We ran r²SCAN+rVV10 on a bilayer of H-WSeTe (Se-W-Te from the bottom) on H-WSeTe (Te-W-Se from the bottom) in AbA BcB stacking (site letters run upward through the stack, cations lowercase and anions uppercase) (remark: not checked against measurements) and found that its electron transfer from the lower layer to the upper is 2.03 ×10¹² cm⁻².